DFT results

Li2TaNbO6 (R3), neutral Ta vacancy, 40-atom cell, from the pure elements by LDA (remark: doubtful: it includes the strain energy of another functional's geometry) => defect formation enthalpy ΔHf 18.80 eV
CuSb2AlTe5 (P3m1), neutral vacant Sb site (Va(Sb)) (site 1 of 2), 36-atom cell, from the pure elements by LDA (remark: doubtful: it includes the strain energy of another functional's geometry) => defect formation enthalpy ΔHf 0.67 eV
Hf2Zr3N5 (C2/m), neutral H interstitial, 30-atom cell, from the pure elements by r²SCAN => defect formation enthalpy ΔHf 1.29 eV
Hf2CSn MAX phase (P63/mmc), neutral C vacancy, 32-atom cell, from the pure elements by r²SCAN => defect formation enthalpy ΔHf 3.71 eV
TiMoAl6 (C2/m), neutral N interstitial, 24-atom cell, from the pure elements by PBE (remark: doubtful: it includes the strain energy of another functional's geometry) => defect formation enthalpy ΔHf 0.09 eV
Ni4Pd2PtFe (P4mm), neutral vacant Pd site (Va(Pd)), 32-atom cell, from the pure elements by SevenNet-l3i5 (machine-learned potential) => defect formation enthalpy ΔHf 0.89 eV
Ti3HfSi4 (Pm), neutral vacant Si site (Va(Si)) (site 1 of 4), 32-atom cell, from the pure elements by PBEsol => defect formation enthalpy ΔHf 2.99 eV
Zr2CSn MAX phase, neutral C self-interstitial (C(i)), 32-atom cell, from the pure elements by r²SCAN => defect formation enthalpy ΔHf 2.25 eV
scheelite-type ZnCaF4, neutral vacant Zn site (Va(Zn)), 24-atom cell, from the pure elements by SevenNet-l3i5 (machine-learned potential) => defect formation enthalpy ΔHf 8.36 eV
In2GaAlP4 (I-4), neutral Al vacancy, 32-atom cell, from the pure elements by r2SCAN+D3(BJ) (remark: doubtful: it includes the strain energy of another functional's geometry) => defect formation enthalpy ΔHf 5.52 eV
Pb6S5Se (P-3m1), neutral S vacancy (site 3 of 3), 36-atom cell, from the pure elements by PET-OMAD-S (machine-learned potential) => defect formation enthalpy ΔHf 2.11 eV
ZnMgO2 (Cm), neutral vacant Mg site (Va(Mg)), under -2% of biaxial strain in the (10-10) plane, 32-atom cell, from the pure elements by PBE => defect formation enthalpy ΔHf 8.20 eV